DFT-r2SCAN run on IrSi (Pnma), interstitial P, another low site, P takes a site of Si and pushes that atom out, P next to 6 Ir and 2 Si, host Si displaced off the lattice sites, 0.14 Å from the nearest ideal Si site finished: P vibrational energy ħω (lowest of three modes, frozen host lattice) = 35 meV, second-lowest of the three local vibrational mode energies of P (host atoms fixed) = 45 meV, highest vibrational mode energy ħω of P (host atoms fixed) = 50 meV